an extra La atom in hydrogenated amorphous silicon carbonitride (SiCN:H) with 21% H, charge +2, mean over cells' lowest sites / DFT (r2SCAN) (remark: the glass is a bond-switching model; the guest binds to a flaw of the glass in some cells; charge or spin leaves the guest in some cells) / Bader effective charge of La, positive for electron loss: 1.99 e / net magnetic moment (spin): 1 Bohr magnetons